First-principles data

Formula, Case, Functional, Remark, Result
H interstitial near the Al2O3/4H-SiC(0001) interface, "3.7 Å into the amorphous Al2O3 from interface 1, the Si face, (0001), of 4H-SiC against Al2O3, bonded to 1 O at charge +1, bonded to 2 Al at charge -1", TASK, one site in one model; its depth differs with its charge; the same calculation in HSE06 missed its lab check, transition level above valence band of 4H-SiC (+1/-1) 1.90 eV
low-density non-crystalline InGaZnO4 (mass density 5.53 g/cm³), "Ga atom (bonded to 4 O; 3.82 Å from the defect) at an O vacancy (charge 0; the missing O was bonded to 1 In and 2 Ga; nearest metals Ga at 1.6 Å, In at 1.7 Å, Ga at 2.5 Å, Zn at 3.0 Å and Ga at 3.5 Å)", LAK on r²SCAN geometries, such values missed their lab check; a learned potential made the glass, quadrupole coupling C_Q of ⁷¹Ga -10.0 MHz
excess Mo atom in non-crystalline Ni50Zr50, "relaxed from the largest voids, mean over sites", RPBE on r²SCAN geometries, the same calculation in r2SCAN missed its lab check; a learned potential made the glass; single hops understate the barrier to diffusion, barrier of the easiest single hop 0.83 eV
hydrogen–potassium neutral-atom pair in isolation, "lowest electronic state found, spin-unrestricted", scalar-relativistic CCSD(T), "less sure, as one determinant describes the pair poorly; unlike r2SCAN's", net number of unpaired spins (0.25 Å apart) 0.00